Calculated properties

We ran r2SCAN on HSE06 geometries on interstitial Fe next to interstitial H in diamond cubic Si (Fd-3m) (charge +1, spin 1, about Cs symmetry, nucleus: Si with 4 Si at 2.34 to 2.36 Å and 1 H at 2.41 Å, 4.63 Å from the atom with the most spin) (remark: the isotropic part lacks core polarization) and found that its isotropic ²⁹Si hyperfine coupling a is 11.2 MHz and its axial ²⁹Si hyperfine coupling b (A∥ = a + 2b) is 0.45 MHz.